Calculated properties

## Zr4Ag3 (I4/mmm)
r²SCAN results
K_0: 112 GPa

## PaBiSb (P4/nmm)
r²SCAN+rVV10 results
K_0: 85 GPa